DFT results

According to DFT-PBEsol, boundary diffusion of the substitutional-P/Al-site-vacancy pair along the Σ3 (112) symmetric tilt boundary with [1-10] tilt axis in CsCl-type RhAl (remark: not checked against measurements) has a segregation energy of the defect from the RhAl lattice interior (negative = trapped at the boundary) of -0.25 eV.